DFT results

At the r2SCAN meta-GGA level, CdS (cadmium monosulfide) (F-43m, no. 216) (in tension along [100], other stresses relaxed) (remark: past the first instability in r2SCAN) shows an elastic strain energy per atom under a tensile strain of 55% of 949.2 meV atom⁻¹ and an elastic strain energy per atom under a tensile strain of 57.5% of 1014.7 meV atom⁻¹. At the r2SCAN meta-GGA level, CuI (F-43m) (in tension along [100], other stresses relaxed) shows an elastic strain energy per atom under a tensile strain of 15% of 53.2 meV atom⁻¹, an elastic strain energy per atom under a tensile strain of 17.5% of 72.8 meV atom⁻¹, an elastic strain energy per atom under a tensile strain of 20% of 95.5 meV atom⁻¹, an elastic strain energy per atom under a tensile strain of 22.5% of 121.1 meV atom⁻¹, an elastic strain energy per atom under a tensile strain of 25% of 149.6 meV atom⁻¹ and an elastic strain energy per atom under a tensile strain of 27.5% of 180.7 meV atom⁻¹. According to r2SCAN meta-GGA, ZrO2 (P21/c) (baddeleyite structure, axes a < b < c, β = 99°, in tension along [001], other stresses relaxed) has an elastic strain energy per atom under a tensile strain of 1% of 0.7 meV atom⁻¹, an elastic strain energy per atom under a tensile strain of 2.5% of 4.6 meV atom⁻¹, an elastic strain energy per atom under a tensile strain of 3.8% of 10.9 meV atom⁻¹, an elastic strain energy per atom under a tensile strain of 5% of 19.9 meV atom⁻¹, an elastic strain energy per atom under a tensile strain of 6.2% of 31.3 meV atom⁻¹ and an elastic strain energy per atom under a tensile strain of 7.5% of 44.4 meV atom⁻¹. According to r2SCAN meta-GGA, RuO2 (ruthenia) (P42/mnm, no. 136) (rutile-type structure, in tension along [100], other stresses relaxed) (remark: run without spin, though a magnetic state lies lower at the highest stress) has an elastic strain energy per atom under a tensile strain of 15% of 102.8 meV atom⁻¹. At the r2SCAN meta-GGA level, Pd2Si (dipalladium silicide) (P-62m, no. 189) (Fe2P-type structure, in shear on (01-10) along [0001], other stresses relaxed) shows a stored elastic energy under 1.4% shear deformation of 0.9 meV atom⁻¹, a stored elastic energy under 3.5% shear deformation of 5.6 meV atom⁻¹ and a stored elastic energy under 7% shear deformation of 22.0 meV atom⁻¹. According to r2SCAN meta-GGA, W5Si3 (pentatungsten trisilicide) (I4/mcm, no. 140) (W5Si3-type structure, in shear on (110) along [001], other stresses relaxed) has a stored elastic energy under 21% shear deformation of 181.6 meV atom⁻¹, a stored elastic energy under 24.5% shear deformation of 231.5 meV atom⁻¹, a stored elastic energy under 25.5% shear deformation of 246.6 meV atom⁻¹, a stored elastic energy under 26.2% shear deformation of 257.9 meV atom⁻¹, a stored elastic energy under 27.1% shear deformation of 271.4 meV atom⁻¹ and a stored elastic energy under 28% shear deformation of 258.6 meV atom⁻¹. At the r2SCAN meta-GGA level, TiAl (P4/mmm) (L10 structure, in compression along [110], other stresses relaxed) (remark: past the first instability in r2SCAN) shows a strain energy at 14% compressive strain of 238.9 meV atom⁻¹, a strain energy at 16% compressive strain of 327.1 meV atom⁻¹, a strain energy at 18% compressive strain of 438.1 meV atom⁻¹, a strain energy at 20% compressive strain of 574.6 meV atom⁻¹, a strain energy at 22% compressive strain of 741.7 meV atom⁻¹ and a strain energy at 24% compressive strain of 944.4 meV atom⁻¹. At the r2SCAN meta-GGA level, ZrSi2 (Cmcm) (C49 structure, axes c < a < b, in shear on (100) along [001], other stresses relaxed) (remark: past the first instability in r2SCAN) shows a stored elastic energy under 14% shear deformation of 116.7 meV atom⁻¹, a stored elastic energy under 17.5% shear deformation of 173.4 meV atom⁻¹, a stored elastic energy under 21% shear deformation of 234.9 meV atom⁻¹, a stored elastic energy under 24.5% shear deformation of 297.7 meV atom⁻¹ and a stored elastic energy under 28% shear deformation of 359.0 meV atom⁻¹.